{"compound": "amorphous Ga-Zn oxide (Ga:Zn = 2:1)", "system": "96 O atoms, defect-free, quenched sample 7", "method": "r2SCAN with semicore states", "remark": "such values missed their lab check; a learned potential made the glass", "average absolute nuclear quadrupole coupling constant C_Q of ¹⁷O across all sites [MHz]": 4.90, "mean oxygen-17 quadrupolar coupling magnitude C_Q for the 3 atoms with 2 metal nearest neighbours [MHz]": 5.28, "mean oxygen-17 quadrupolar coupling magnitude C_Q for the 81 atoms with 3 metal nearest neighbours [MHz]": 5.13, "mean oxygen-17 quadrupolar coupling magnitude C_Q for the 12 atoms with 4 metal nearest neighbours [MHz]": 3.21}
{"compound": "amorphous In-Ga-Zn-O (In:Ga:Zn = 1:3:6)", "system": "84 O atoms, defect-free, quenched sample 8", "method": "LAK on r2SCAN geometries", "remark": "such values missed their lab check; a learned potential made the glass", "average absolute nuclear quadrupole coupling constant C_Q of ¹⁷O across all sites [MHz]": 3.51, "mean oxygen-17 quadrupolar coupling magnitude C_Q for the 47 atoms with 3 metal nearest neighbours [MHz]": 4.40, "mean oxygen-17 quadrupolar coupling magnitude C_Q for the 37 atoms with 4 metal nearest neighbours [MHz]": 2.38}
{"compound": "amorphous indium zinc oxide with an atomic In:Zn ratio of 1:3", "system": "81 O atoms, defect-free, quenched sample 5", "method": "LAK on r2SCAN geometries", "remark": "such values missed their lab check; a learned potential made the glass", "average absolute nuclear quadrupole coupling constant C_Q of ¹⁷O across all sites [MHz]": 2.25, "mean oxygen-17 quadrupolar coupling magnitude C_Q for the 9 atoms with 3 metal nearest neighbours [MHz]": 3.66, "mean oxygen-17 quadrupolar coupling magnitude C_Q for the 68 atoms with 4 metal nearest neighbours [MHz]": 2.07, "mean oxygen-17 quadrupolar coupling magnitude C_Q for the 4 atoms with 5 metal nearest neighbours [MHz]": 2.11}
{"compound": "amorphous indium gallium oxide with an atomic In:Ga ratio of 1:1", "system": "defect-free", "method": "LAK on r2SCAN geometries", "remark": "such values missed their lab check; a learned potential made the glass", "¹⁷O NMR quadrupolar coupling C_Q (mean absolute value, averaged over 8 melt-quench models) [MHz]": 3.92, "lowest per-sample mean magnitude of the ¹⁷O nuclear quadrupole coupling constant C_Q across 8 quenched samples [MHz]": 3.66, "mean absolute ¹⁷O quadrupolar coupling constant C_Q (maximum of 8 quenched samples) [MHz]": 4.12, "1σ quench-to-quench scatter of the mean absolute C_Q of ¹⁷O (8 quenched samples) [MHz]": 0.17, "mean size of the quadrupole coupling C_Q of ⁷¹Ga, mean over 8 quenched samples [MHz]": 16.7, "average magnitude of the ⁷¹Ga quadrupole coupling constant C_Q, minimum of 8 quenched samples [MHz]": 15.3}